DFT results

r²SCAN, with faces that a learned potential relaxed and DFT didn't gives EuAlF5 (space group C2/m) an energy of formation of a 5 nm nanocrystal based on surface slabs optimised with an ML potential instead of DFT of -3.884 eV/atom.